Computed values

| formula | symmetry | system | theory | remark | result | expt. |
|---|---|---|---|---|---|---|
| tetragonal Ac1 C2 Rh1 | P41 | temperature: 300 | Boltzmann equation in r2SCAN | - | average lattice thermal conductivity at 300 K from the Boltzmann transport equation with r2SCAN 9.95 W m⁻¹ K⁻¹; lattice thermal conductivity along the least conductive direction at 300 K (BTE, r2SCAN) 8.73 W m⁻¹ K⁻¹; ratio of maximum to minimum directional lattice thermal conductivity at 300 K from the Boltzmann transport equation with the r2SCAN functional 1.21; average relative linewidth ⟨Γ/ω⟩ at 300 K from the r2SCAN phonon Boltzmann equation 0.77 %; wave-like tunneling fraction of the lattice thermal conductivity at 300 K from the Boltzmann transport equation with r2SCAN 1.45 % | - |
| trigonal Ga2 Hf1 S4 | P3m1 | temperature: 300 | Boltzmann equation in r2SCAN+rVV10 | - | average lattice thermal conductivity at 300 K from the Boltzmann transport equation with r2SCAN 17.99 W m⁻¹ K⁻¹; lattice thermal conductivity along the least conductive direction at 300 K (BTE, r2SCAN) 0.97 W m⁻¹ K⁻¹; κL,max/κL,min (r2SCAN+vdW, 300 K) 27.3; mean phonon Γ/ω (r2SCAN+vdW, 300 K) 1.9 %; wave-like tunneling fraction of the lattice thermal conductivity at 300 K from the Boltzmann transport equation with r2SCAN 0.00 % | - |
| CaMg4SnBi2 | R-3m | temperature: 300 | Boltzmann equation in r2SCAN | - | average lattice thermal conductivity at 300 K from the Boltzmann transport equation with r2SCAN 4.59 W m⁻¹ K⁻¹; lattice thermal conductivity along the least conductive direction at 300 K (BTE, r2SCAN) 4.04 W m⁻¹ K⁻¹; ratio of maximum to minimum directional lattice thermal conductivity at 300 K from the Boltzmann transport equation with the r2SCAN functional 1.20; average relative linewidth ⟨Γ/ω⟩ at 300 K from the r2SCAN phonon Boltzmann equation 1.49 %; wave-like tunneling fraction of the lattice thermal conductivity at 300 K from the Boltzmann transport equation with r2SCAN 2.40 % | - |
| hexagonal B2 K3 O12 Ta3 | P-62m | temperature: 300, grain: 20 | Boltzmann equation in r2SCAN | - | average lattice thermal conductivity at 300 K from the Boltzmann transport equation with r2SCAN 2.52 W m⁻¹ K⁻¹; lattice thermal conductivity along the least conductive direction at 300 K (BTE, r2SCAN) 1.46 W m⁻¹ K⁻¹; ratio of maximum to minimum directional lattice thermal conductivity at 300 K from the Boltzmann transport equation with the r2SCAN functional 3.16; average relative linewidth ⟨Γ/ω⟩ at 300 K from the r2SCAN phonon Boltzmann equation 5.63 %; wave-like tunneling fraction of the lattice thermal conductivity at 300 K from the Boltzmann transport equation with r2SCAN 24.98 %; direction-averaged κL (r2SCAN, 300 K, 20 nm grains) 1.9 W m⁻¹ K⁻¹ | - |
| rhombohedral B1 Be1 Ga1 O4 | R3 | temperature: 300 | Boltzmann equation in r2SCAN | - | average lattice thermal conductivity at 300 K from the Boltzmann transport equation with r2SCAN 21.98 W m⁻¹ K⁻¹; lattice thermal conductivity along the least conductive direction at 300 K (BTE, r2SCAN) 18.61 W m⁻¹ K⁻¹; ratio of maximum to minimum directional lattice thermal conductivity at 300 K from the Boltzmann transport equation with the r2SCAN functional 1.54; average relative linewidth ⟨Γ/ω⟩ at 300 K from the r2SCAN phonon Boltzmann equation 0.58 %; wave-like tunneling fraction of the lattice thermal conductivity at 300 K from the Boltzmann transport equation with r2SCAN 1.80 % | - |
| Ca2Mo3O8 | P63mc | temperature: 300, grain: 20 | Boltzmann equation in r2SCAN | - | average lattice thermal conductivity at 300 K from the Boltzmann transport equation with r2SCAN 7.91 W m⁻¹ K⁻¹; lattice thermal conductivity along the least conductive direction at 300 K (BTE, r2SCAN) 7.58 W m⁻¹ K⁻¹; ratio of maximum to minimum directional lattice thermal conductivity at 300 K from the Boltzmann transport equation with the r2SCAN functional 1.07; average relative linewidth ⟨Γ/ω⟩ at 300 K from the r2SCAN phonon Boltzmann equation 1.24 %; wave-like tunneling fraction of the lattice thermal conductivity at 300 K from the Boltzmann transport equation with r2SCAN 5.39 %; direction-averaged κL (r2SCAN, 300 K, 20 nm grains) 3.1 W m⁻¹ K⁻¹ | - |
| Zn4PdO5 | P42/mmc | temperature: 300, grain: 20 | Boltzmann equation in r2SCAN | - | average lattice thermal conductivity at 300 K from the Boltzmann transport equation with r2SCAN 27.38 W m⁻¹ K⁻¹; lattice thermal conductivity along the least conductive direction at 300 K (BTE, r2SCAN) 17.14 W m⁻¹ K⁻¹; ratio of maximum to minimum directional lattice thermal conductivity at 300 K from the Boltzmann transport equation with the r2SCAN functional 1.90; average relative linewidth ⟨Γ/ω⟩ at 300 K from the r2SCAN phonon Boltzmann equation 0.67 %; wave-like tunneling fraction of the lattice thermal conductivity at 300 K from the Boltzmann transport equation with r2SCAN 1.46 %; direction-averaged κL (r2SCAN, 300 K, 20 nm grains) 7.8 W m⁻¹ K⁻¹ | - |
| rhombohedral Al1 As1 Be1 Se1 | R3m | temperature: 300, grain: 20 | Boltzmann equation in r2SCAN+rVV10 | - | average lattice thermal conductivity at 300 K from the Boltzmann transport equation with r2SCAN 43.77 W m⁻¹ K⁻¹; lattice thermal conductivity along the least conductive direction at 300 K (BTE, r2SCAN) 42.98 W m⁻¹ K⁻¹; ratio of maximum to minimum directional lattice thermal conductivity at 300 K from the Boltzmann transport equation with the r2SCAN functional 1.05; average relative linewidth ⟨Γ/ω⟩ at 300 K from the r2SCAN phonon Boltzmann equation 0.66 %; wave-like tunneling fraction of the lattice thermal conductivity at 300 K from the Boltzmann transport equation with r2SCAN 0.20 %; mean phonon thermal conductivity κph at 300 K and 20 nm grain size calculated using r2SCAN with van der Waals corrections 7.61 W m⁻¹ K⁻¹ | - |
| rhombohedral Sc1 Se3 Si1 | R-3 | temperature: 300 | Boltzmann equation in r2SCAN+rVV10 | - | average lattice thermal conductivity at 300 K from the Boltzmann transport equation with r2SCAN 7.62 W m⁻¹ K⁻¹; lattice thermal conductivity along the least conductive direction at 300 K (BTE, r2SCAN) 1.64 W m⁻¹ K⁻¹; ratio of maximum to minimum directional lattice thermal conductivity at 300 K from the Boltzmann transport equation with the r2SCAN functional 6.45; average relative linewidth ⟨Γ/ω⟩ at 300 K from the r2SCAN phonon Boltzmann equation 0.94 %; wave-like tunneling fraction of the lattice thermal conductivity at 300 K from the Boltzmann transport equation with r2SCAN 1.58 % | - |
| rhombohedral B1 O3 Rh1 | R-3c | temperature: 300 | Boltzmann equation in r2SCAN | - | average lattice thermal conductivity at 300 K from the Boltzmann transport equation with r2SCAN 63.17 W m⁻¹ K⁻¹; lattice thermal conductivity along the least conductive direction at 300 K (BTE, r2SCAN) 58.20 W m⁻¹ K⁻¹; ratio of maximum to minimum directional lattice thermal conductivity at 300 K from the Boltzmann transport equation with the r2SCAN functional 1.13; average relative linewidth ⟨Γ/ω⟩ at 300 K from the r2SCAN phonon Boltzmann equation 0.60 %; wave-like tunneling fraction of the lattice thermal conductivity at 300 K from the Boltzmann transport equation with r2SCAN 1.00 % | - |
| Cd2SeS | P-4m2 | temperature: 300, grain: 50 | Boltzmann equation in r2SCAN | - | average lattice thermal conductivity at 300 K from the Boltzmann transport equation with r2SCAN 8.63 W m⁻¹ K⁻¹; lattice thermal conductivity along the least conductive direction at 300 K (BTE, r2SCAN) 8.49 W m⁻¹ K⁻¹; ratio of maximum to minimum directional lattice thermal conductivity at 300 K from the Boltzmann transport equation with the r2SCAN functional 1.03; average relative linewidth ⟨Γ/ω⟩ at 300 K from the r2SCAN phonon Boltzmann equation 2.24 %; wave-like tunneling fraction of the lattice thermal conductivity at 300 K from the Boltzmann transport equation with r2SCAN 0.63 %; direction-averaged κL (r2SCAN, 300 K, 50 nm grains) 2.6 W m⁻¹ K⁻¹ | - |
| ZnGa2GeN4 | Pmn21 | temperature: 300, grain: 20 | Boltzmann equation in r2SCAN | - | average lattice thermal conductivity at 300 K from the Boltzmann transport equation with r2SCAN 91.22 W m⁻¹ K⁻¹; lattice thermal conductivity along the least conductive direction at 300 K (BTE, r2SCAN) 88.86 W m⁻¹ K⁻¹; ratio of maximum to minimum directional lattice thermal conductivity at 300 K from the Boltzmann transport equation with the r2SCAN functional 1.06; average relative linewidth ⟨Γ/ω⟩ at 300 K from the r2SCAN phonon Boltzmann equation 0.45 %; wave-like tunneling fraction of the lattice thermal conductivity at 300 K from the Boltzmann transport equation with r2SCAN 0.26 %; direction-averaged κL (r2SCAN, 300 K, 20 nm grains) 9.5 W m⁻¹ K⁻¹ | - |
| trigonal Ge2 Pb1 Te3 | P3m1 | temperature: 300 | Boltzmann equation in r2SCAN+rVV10 | - | average lattice thermal conductivity at 300 K from the Boltzmann transport equation with r2SCAN 1.08 W m⁻¹ K⁻¹; lattice thermal conductivity along the least conductive direction at 300 K (BTE, r2SCAN) 0.74 W m⁻¹ K⁻¹; ratio of maximum to minimum directional lattice thermal conductivity at 300 K from the Boltzmann transport equation with the r2SCAN functional 1.69; average relative linewidth ⟨Γ/ω⟩ at 300 K from the r2SCAN phonon Boltzmann equation 3.80 %; wave-like tunneling fraction of the lattice thermal conductivity at 300 K from the Boltzmann transport equation with r2SCAN 17.00 % | - |
| GaSnSbO6 | P42nm | temperature: 300 | Boltzmann equation in r2SCAN | - | average lattice thermal conductivity at 300 K from the Boltzmann transport equation with r2SCAN 24.57 W m⁻¹ K⁻¹; r2SCAN phonon thermal conductivity κph in the direction of poorest heat conduction at 300 K 22.9 W m⁻¹ K⁻¹; ratio of maximum to minimum directional lattice thermal conductivity at 300 K from the Boltzmann transport equation with the r2SCAN functional 1.22; average relative linewidth ⟨Γ/ω⟩ at 300 K from the r2SCAN phonon Boltzmann equation 1.00 %; wave-like tunneling fraction of the lattice thermal conductivity at 300 K from the Boltzmann transport equation with r2SCAN 1.89 % | - |
| 2H-SiC | - | temperature: 300, grain: 20 | Boltzmann equation in r2SCAN+rVV10 | - | average lattice thermal conductivity at 300 K from the Boltzmann transport equation with r2SCAN 486.85 W m⁻¹ K⁻¹; lattice thermal conductivity along the least conductive direction at 300 K (BTE, r2SCAN) 439.67 W m⁻¹ K⁻¹; ratio of maximum to minimum directional lattice thermal conductivity at 300 K from the Boltzmann transport equation with the r2SCAN functional 1.16; average relative linewidth ⟨Γ/ω⟩ at 300 K from the r2SCAN phonon Boltzmann equation 0.10 %; wave-like tunneling fraction of the lattice thermal conductivity at 300 K from the Boltzmann transport equation with r2SCAN 0.00 %; mean phonon thermal conductivity κph at 300 K and 20 nm grain size calculated using r2SCAN with van der Waals corrections 34.6 W m⁻¹ K⁻¹ | SiC (6H, P63mc): thermal conductivity 4.9 W/(cm K) (300 K) |
| calcite-type AlBO3 | R-3c | temperature: 300 | Boltzmann equation in r2SCAN | - | average lattice thermal conductivity at 300 K from the Boltzmann transport equation with r2SCAN 44.33 W m⁻¹ K⁻¹; r2SCAN phonon thermal conductivity κph in the direction of poorest heat conduction at 300 K 42.6 W m⁻¹ K⁻¹; ratio of maximum to minimum directional lattice thermal conductivity at 300 K from the Boltzmann transport equation with the r2SCAN functional 1.06; average relative linewidth ⟨Γ/ω⟩ at 300 K from the r2SCAN phonon Boltzmann equation 0.55 %; wave-like tunneling fraction of the lattice thermal conductivity at 300 K from the Boltzmann transport equation with r2SCAN 1.03 % | - |
| orthorhombic Cd2 Cs2 Mg1 Te4 | Pnma | temperature: 300 | Boltzmann equation in r2SCAN+rVV10 | - | average lattice thermal conductivity at 300 K from the Boltzmann transport equation with r2SCAN 0.34 W m⁻¹ K⁻¹; lattice thermal conductivity along the least conductive direction at 300 K (BTE, r2SCAN) 0.25 W m⁻¹ K⁻¹; ratio of maximum to minimum directional lattice thermal conductivity at 300 K from the Boltzmann transport equation with the r2SCAN functional 1.68; mean phonon Γ/ω (r2SCAN+vdW, 300 K) 4.2 %; coherence fraction κC/(κP + κC) at 300 K in vdW-corrected r2SCAN 33 % | - |
| sillimanite (Al2SiO5) | - | temperature: 300 | Boltzmann equation in r2SCAN | - | average lattice thermal conductivity at 300 K from the Boltzmann transport equation with r2SCAN 18.59 W m⁻¹ K⁻¹; lattice thermal conductivity along the least conductive direction at 300 K (BTE, r2SCAN) 13.33 W m⁻¹ K⁻¹; ratio of maximum to minimum directional lattice thermal conductivity at 300 K from the Boltzmann transport equation with the r2SCAN functional 2.13; average relative linewidth ⟨Γ/ω⟩ at 300 K from the r2SCAN phonon Boltzmann equation 0.84 %; wave-like tunneling fraction of the lattice thermal conductivity at 300 K from the Boltzmann transport equation with r2SCAN 4.13 % | thermal conductivity 9.1 W/(m K) (sillimanite, 293 K) |
| monoclinic Cd2 Hg1 Sb4 Zn1 | Pc | temperature: 300 | Boltzmann equation in r2SCAN | - | average lattice thermal conductivity at 300 K from the Boltzmann transport equation with r2SCAN 0.67 W m⁻¹ K⁻¹; lattice thermal conductivity along the least conductive direction at 300 K (BTE, r2SCAN) 0.58 W m⁻¹ K⁻¹; ratio of maximum to minimum directional lattice thermal conductivity at 300 K from the Boltzmann transport equation with the r2SCAN functional 1.30; average relative linewidth ⟨Γ/ω⟩ at 300 K from the r2SCAN phonon Boltzmann equation 4.90 %; wave-like tunneling fraction of the lattice thermal conductivity at 300 K from the Boltzmann transport equation with r2SCAN 18.50 % | - |
| triclinic As1 Cu1 Li1 P3 | P-1 | temperature: 300 | Boltzmann equation in r2SCAN+rVV10 | - | average lattice thermal conductivity at 300 K from the Boltzmann transport equation with r2SCAN 6.69 W m⁻¹ K⁻¹; lattice thermal conductivity along the least conductive direction at 300 K (BTE, r2SCAN) 5.24 W m⁻¹ K⁻¹; ratio of maximum to minimum directional lattice thermal conductivity at 300 K from the Boltzmann transport equation with the r2SCAN functional 1.64; average relative linewidth ⟨Γ/ω⟩ at 300 K from the r2SCAN phonon Boltzmann equation 1.45 %; wave-like tunneling fraction of the lattice thermal conductivity at 300 K from the Boltzmann transport equation with r2SCAN 1.93 % | - |
| orthorhombic Mg1 O3 Zn2 | Imm2 | temperature: 300 | Boltzmann equation in r2SCAN | - | average lattice thermal conductivity at 300 K from the Boltzmann transport equation with r2SCAN 34.11 W m⁻¹ K⁻¹; r2SCAN phonon thermal conductivity κph in the direction of poorest heat conduction at 300 K 30.2 W m⁻¹ K⁻¹; ratio of maximum to minimum directional lattice thermal conductivity at 300 K from the Boltzmann transport equation with the r2SCAN functional 1.29; average relative linewidth ⟨Γ/ω⟩ at 300 K from the r2SCAN phonon Boltzmann equation 0.96 %; wave-like tunneling fraction of the lattice thermal conductivity at 300 K from the Boltzmann transport equation with r2SCAN 0.85 % | - |
| monoclinic Cs2 Sn1 Te4 Zn1 | C2/c | temperature: 300 | Boltzmann equation in r2SCAN+rVV10 | - | average lattice thermal conductivity at 300 K from the Boltzmann transport equation with r2SCAN 0.27 W m⁻¹ K⁻¹; lattice thermal conductivity along the least conductive direction at 300 K (BTE, r2SCAN) 0.20 W m⁻¹ K⁻¹; ratio of maximum to minimum directional lattice thermal conductivity at 300 K from the Boltzmann transport equation with the r2SCAN functional 1.58; mean phonon Γ/ω (r2SCAN+vdW, 300 K) 7.1 %; coherence fraction κC/(κP + κC) at 300 K in vdW-corrected r2SCAN 48 % | - |
| tetragonal Cs2 Ni1 Se16 | P-4b2 | temperature: 300 | Boltzmann equation in r2SCAN+rVV10 | - | average lattice thermal conductivity at 300 K from the Boltzmann transport equation with r2SCAN 0.29 W m⁻¹ K⁻¹; lattice thermal conductivity along the least conductive direction at 300 K (BTE, r2SCAN) 0.21 W m⁻¹ K⁻¹; ratio of maximum to minimum directional lattice thermal conductivity at 300 K from the Boltzmann transport equation with the r2SCAN functional 1.51; mean phonon Γ/ω (r2SCAN+vdW, 300 K) 5.9 %; coherence fraction κC/(κP + κC) at 300 K in vdW-corrected r2SCAN 55 % | - |
| Ag2MgGeTe4 | I-42m | temperature: 300 | Boltzmann equation in r2SCAN | - | average lattice thermal conductivity at 300 K from the Boltzmann transport equation with r2SCAN 1.13 W m⁻¹ K⁻¹; lattice thermal conductivity along the least conductive direction at 300 K (BTE, r2SCAN) 0.88 W m⁻¹ K⁻¹; ratio of maximum to minimum directional lattice thermal conductivity at 300 K from the Boltzmann transport equation with the r2SCAN functional 1.41; average relative linewidth ⟨Γ/ω⟩ at 300 K from the r2SCAN phonon Boltzmann equation 4.28 %; wave-like tunneling fraction of the lattice thermal conductivity at 300 K from the Boltzmann transport equation with r2SCAN 8.48 % | - |
| GaAlS3 | Cc | temperature: 300 | Boltzmann equation in r2SCAN | - | average lattice thermal conductivity at 300 K from the Boltzmann transport equation with r2SCAN 9.21 W m⁻¹ K⁻¹; r2SCAN phonon thermal conductivity κph in the direction of poorest heat conduction at 300 K 7.30 W m⁻¹ K⁻¹; ratio of maximum to minimum directional lattice thermal conductivity at 300 K from the Boltzmann transport equation with the r2SCAN functional 1.73; average relative linewidth ⟨Γ/ω⟩ at 300 K from the r2SCAN phonon Boltzmann equation 0.94 %; wave-like tunneling fraction of the lattice thermal conductivity at 300 K from the Boltzmann transport equation with r2SCAN 1.00 % | - |
| HP3-SiS2 | - | temperature: 300 | Boltzmann equation in r2SCAN | - | average lattice thermal conductivity at 300 K from the Boltzmann transport equation with r2SCAN 14.50 W m⁻¹ K⁻¹; r2SCAN phonon thermal conductivity κph in the direction of poorest heat conduction at 300 K 13.5 W m⁻¹ K⁻¹; ratio of maximum to minimum directional lattice thermal conductivity at 300 K from the Boltzmann transport equation with the r2SCAN functional 1.23; average relative linewidth ⟨Γ/ω⟩ at 300 K from the r2SCAN phonon Boltzmann equation 0.54 %; wave-like tunneling fraction of the lattice thermal conductivity at 300 K from the Boltzmann transport equation with r2SCAN 0.86 % | - |
| cubic Mg3 S4 V1 | Pm-3m | temperature: 300, grain: 20 | Boltzmann equation in r2SCAN+rVV10 | without scattering by spins | average lattice thermal conductivity at 300 K from the Boltzmann transport equation with r2SCAN 22.93 W m⁻¹ K⁻¹; lattice thermal conductivity along the least conductive direction at 300 K (BTE, r2SCAN) 22.93 W m⁻¹ K⁻¹; ratio of maximum to minimum directional lattice thermal conductivity at 300 K from the Boltzmann transport equation with the r2SCAN functional 1.00; mean phonon thermal conductivity κph at 300 K and 20 nm grain size calculated using r2SCAN with van der Waals corrections 7.3 W m⁻¹ K⁻¹ | - |
| spinel Mg2GeO4 | - | temperature: 300 | Boltzmann equation in r2SCAN | - | average lattice thermal conductivity at 300 K from the Boltzmann transport equation with r2SCAN 34.28 W m⁻¹ K⁻¹; r2SCAN phonon thermal conductivity κph in the direction of poorest heat conduction at 300 K 34.3 W m⁻¹ K⁻¹; ratio of maximum to minimum directional lattice thermal conductivity at 300 K from the Boltzmann transport equation with the r2SCAN functional 1.00; average relative linewidth ⟨Γ/ω⟩ at 300 K from the r2SCAN phonon Boltzmann equation 0.76 %; wave-like tunneling fraction of the lattice thermal conductivity at 300 K from the Boltzmann transport equation with r2SCAN 1.89 % | - |
| Zn2SiO4-II | - | temperature: 300 | Boltzmann equation in r2SCAN | - | average lattice thermal conductivity at 300 K from the Boltzmann transport equation with r2SCAN 10.48 W m⁻¹ K⁻¹; lattice thermal conductivity along the least conductive direction at 300 K (BTE, r2SCAN) 10.21 W m⁻¹ K⁻¹; ratio of maximum to minimum directional lattice thermal conductivity at 300 K from the Boltzmann transport equation with the r2SCAN functional 1.08; average relative linewidth ⟨Γ/ω⟩ at 300 K from the r2SCAN phonon Boltzmann equation 1.31 %; wave-like tunneling fraction of the lattice thermal conductivity at 300 K from the Boltzmann transport equation with r2SCAN 2.50 % | - |
| tetragonal Be2 Hg1 S4 Zn1 | I-42m | temperature: 300 | Boltzmann equation in r2SCAN | - | average lattice thermal conductivity at 300 K from the Boltzmann transport equation with r2SCAN 6.39 W m⁻¹ K⁻¹; mean relative phonon linewidth at 300 K (r2SCAN) 1.7 %; wave-like tunneling fraction of the lattice thermal conductivity at 300 K from the Boltzmann transport equation with r2SCAN 2.73 % | - |
| rhombohedral B2 Ge1 Mg1 O6 | R-3 | temperature: 300 | Boltzmann equation in r2SCAN | - | average lattice thermal conductivity at 300 K from the Boltzmann transport equation with r2SCAN 18.80 W m⁻¹ K⁻¹; r2SCAN phonon thermal conductivity κph in the direction of poorest heat conduction at 300 K 12.8 W m⁻¹ K⁻¹; ratio of maximum to minimum directional lattice thermal conductivity at 300 K from the Boltzmann transport equation with the r2SCAN functional 1.70; average relative linewidth ⟨Γ/ω⟩ at 300 K from the r2SCAN phonon Boltzmann equation 0.75 %; wave-like tunneling fraction of the lattice thermal conductivity at 300 K from the Boltzmann transport equation with r2SCAN 1.52 % | - |
| orthorhombic O6 Sn2 Zr1 | Cmmm | temperature: 300 | Boltzmann equation in r2SCAN | - | average lattice thermal conductivity at 300 K from the Boltzmann transport equation with r2SCAN 27.59 W m⁻¹ K⁻¹; lattice thermal conductivity along the least conductive direction at 300 K (BTE, r2SCAN) 22.27 W m⁻¹ K⁻¹; ratio of maximum to minimum directional lattice thermal conductivity at 300 K from the Boltzmann transport equation with the r2SCAN functional 1.69 | - |